[r2SCAN (our DFT code, on a learned potential's structure, coarse mesh)] Cu Σ9(114) grain boundary (structure 2): grain boundary energy per unit area = 0.779 J/m2
[DFT (r2SCAN)] boron dopant replacing silicon at film site 10, next to 6 Ti and 1 Si atoms, in sample 17 of an amorphous Ti0.50Si0.50 contact to silicon: dopant-induced volume change = -7.74 Å³, residual energy (dopant removed) = 0.00042 eV, absolute residual ΔV after dopant removal = 0.062 Å³
[hybrid DFT (HSE06)] Si migration along the Si⁰–Si²⁺–O path at the Si(001)/SiO2 interface (model A, entry 20, Si–Si = 2.36 Å, ∠Si–O–Si = 139°): formation energy with the atom's chemical potential taken in crystalline Si = 4.14 eV
[r2SCAN (CP2K, on a learned potential's structure, mesh ang: 28, transmission mesh ang: 130)] a Σ7(123) grain boundary in Mo with P in hole 1: area-specific resistance (ASR) = 0.992 fΩ m²
[HSE06 + spin-orbit coupling] P for Si in plane 1 (site 3, with 2 Pt and 2 Si as neighbours) at a contact of amorphous Pt0.50Si0.50 on Si, sample 2: energy change on segregation from the bulk = -1.12 eV, ΔΦ_Bn = -0.120 eV
[BEEF-vdW (Quantum ESPRESSO)] O/Re(1 ML)/Pd(111) (ε = +4%): ΔE_ads(O, θ = 1/4 ML) = -4.02 eV, oxygen adsorption energy for the coverage step from 1/4 to 1/2 ML = -3.64 eV
[CCSD(T) at the basis limit] H3C-SiH3 bond activation by insertion of Al(SiH3): ΔE‡_ins = 113.31 kJ/mol, ΔE_r = -122.46 kJ/mol, singlet–triplet splitting of the attacking species = 142.10 kJ/mol
[r2SCAN (VASP, on a learned potential's structure, cutoff ev: 450, mesh ang: 32, semicore: True)] Ru (10-13) GB with C segregated to interstices 1 and 3 and O to interstice 2: energy of segregation per defect = -0.79 eV, grain boundary energy per unit area = -0.88 J/m2
[r2SCAN (our DFT code, on a learned potential's structure, mesh ang: 24)] a Σ5(310) grain boundary in Ir with Cl for its roomy atom: energy of segregation per defect = -2.61 eV
[r2SCAN (our DFT code, on VASP's structure)] substitutional Ga on Si site 2 (2 Ge and 2 Si neighbors) in layer 2 of the a-Ti0.50(Si,Ge)0.50/Si0.5Ge0.5 interface (sample 3): energy change on segregation from the bulk = -0.4 eV, ΔΦ_Bn = 0.180 eV
[HSE06 + spin-orbit coupling] substitutional Sb on Si site 1 (2 Ge and 2 Si neighbors) in layer 3 of the a-Ti0.50(Si,Ge)0.50/Si0.5Ge0.5 interface (sample 1): energy change on segregation from the bulk = -0.5 eV, ΔΦ_Bn = -0.648 eV
[DFT (r2SCAN)] Mo Σ5(310) grain boundary with substitutional O at the loose site in a 2-fold supercell: energy of segregation per defect = -1.18 eV, excess volume V_ex = 0.485 Å
[the mean of r2SCAN and BEEF-vdW] oxygen on Zr(0001) at -3% strain: ΔE_ads(O, θ = 1/4 ML) = -5.85 eV, work-function change Δφ at 1/4 monolayer = -0.13 eV, swap energy of the two topmost layers of the oxygen-covered surface = 0.00 eV atom⁻¹
[HSE06 (our DFT code, on a learned potential's structure, coarse mesh)] Ru (10-11) GB with interstitial O (site 1, 2× supercell): energy of segregation per defect = -0.73 eV
[CCSD(T) at the basis limit] H3Si-SiH3 bond activation by insertion of SnCl2: ΔE‡_ins = 150.75 kJ/mol, ΔE_r = -26.81 kJ/mol, singlet–triplet splitting of the attacking species = 276.66 kJ/mol
[HSE06 (our DFT code, on a learned potential's structure, mesh ang: 24)] Σ19(116) grain boundary in W with substitutional Cl at the loose site: energy of segregation per defect = -3.41 eV
[DFT (r2SCAN)] Σ3(111) molybdenum grain boundary containing a compressed-site vacancy: energy of segregation per defect = -3.12 eV, grain boundary energy per unit area = 1.98 J/m2, excess volume V_ex = 0.307 Å, area-specific resistance (ASR) = 0.779 fΩ m²
[r2SCAN (VASP, free layers: 2, k points: 12, layers: 4)] O2 on a clean Pd monolayer on Pt(111): dissociation barrier of O2 = 0.00 eV, O2 dissociative adsorption energy E_ads = -2.62 eV, φ of the starting surface before O2 is added = 5.12 eV
[the mean of r2SCAN and BEEF-vdW] oxygen adlayer on a Re(0001) slab strained by -1%: ΔE_ads(O, θ = 1/4 ML) = -3.49 eV, oxygen adsorption energy for the coverage step from 1/4 to 1/2 ML = -3.36 eV, work-function change Δφ at 1/4 monolayer = 0.16 eV, surface-normal vibrational wavenumber of O at 1/4 ML = 556 cm⁻¹, swap energy of the two topmost layers of the oxygen-covered surface = 0.00 eV atom⁻¹
[r2SCAN (our DFT code, unrelaxed, k points: 4, spin orbit: False)] boron dopant replacing silicon at film site 1, next to 3 Hf and 3 Si atoms, in sample 4 of an amorphous Hf0.50Si0.50 contact to silicon: energy change on segregation from the bulk = -0.85 eV, ΔΦ_Bn = 0.055 eV
[r2SCAN (CP2K, relaxed, mesh: 3)] H migration along the Si⁰-Si¹⁺-O pathway at a thick Si(001)/SiO2 interface (model H, entry 29, Si-Si bond length 2.36 Å, Si-O-Si bond angle 145°): formation energy with the atom's chemical potential taken in crystalline Si = -0.03 eV
[hybrid DFT (HSE06)] Si(111)/SiO2 interfacial S jump (path Si⁰-Si³⁺-O, model E, entry no. 33, r(Si-Si) = 2.43 Å, θ(Si-O-Si) = 131°): formation energy with the atom's chemical potential taken in crystalline Si = -2.90 eV, energy change ΔE of the diffusion jump = 3.87 eV, migration barrier E_m = 4.58 eV
[r2SCAN (VASP, on a learned potential's structure, mesh: 2, spin orbit: False)] S migration along the Si⁰–Si²⁺–Ge path (Ge substituting for O) at the Si(001)/SiO2 interface under +0.4% strain (model B, entry 45, Si–Si bond length 2.33 Å, Si–O–Si bond angle 149°): formation energy with the atom's chemical potential taken in crystalline Si = -1.21 eV
[HSE06 + spin-orbit coupling] P for Si in plane 4 (site 8, with 4 Si as neighbours) at a contact of amorphous Ti0.50Si0.50 on Si, wide sample 1: energy change on segregation from the bulk = -0.31 eV, ΔΦ_Bn = -0.291 eV
[r2SCAN (VASP, on a learned potential's structure, cutoff ev: 450, mesh ang: 45)] Σ5(210) grain boundary in Cu with C at interstitial site 3 (2-fold supercell): energy of segregation per defect = -0.89 eV, grain boundary energy per unit area = 0.51 J/m2
[HSE06 + spin-orbit coupling] P-doped a-Co0.50Si0.50/Si contact (sample 2, dopant on Si site 3 in plane 3, with 4 Si neighbors): energy change on segregation from the bulk = -0.81 eV, ΔΦ_Bn = -0.750 eV
[CCSD(T) at the basis limit] H3Si-GeH3 bond activation by insertion of SiF2: ΔE‡_ins = 120.17 kJ/mol, ΔE_r = -115.66 kJ/mol, singlet–triplet splitting of the attacking species = 313.84 kJ/mol
[DFT (r2SCAN)] substitutional B on Ge site 24 (7 Ti neighbors) in the amorphous Ti0.50(Si,Ge)0.50 contact layer on Si0.5Ge0.5 (wide sample 6): dopant-induced volume change = -11.8 Å³, residual energy (dopant removed) = 0.0017 eV, absolute residual ΔV after dopant removal = 1.9 Å³
[r2SCAN (VASP, spin orbit: False)] oxygen on a monolayer of Os on Ir on Os(0001) at +4% strain: ΔE_ads(O, θ = 1/4 ML) = -3.27 eV, surface-normal vibrational wavenumber of O at 1/4 ML = 468 cm⁻¹
[r2SCAN (our DFT code, free layers: 2, k points: 12, layers: 4)] oxygen adsorbed on a single atomic layer of iridium over ruthenium on osmium (0001): energy of adsorption of additional oxygen from 1/2 up to 1 monolayer coverage = -0.31 eV
[r2SCAN (our DFT code, on a learned potential's structure, mesh ang: 24)] W Σ3(112) with substitutional Si at the expanded GB site: energy of segregation per defect = -0.23 eV
[DFT (r2SCAN)] a Σ9(221) grain boundary in Rh with H in hole 1 and S in hole 3 and H for its roomy atom and P for its tight atom: energy of segregation per defect = -0.76 eV, excess volume V_ex = 1.76 Å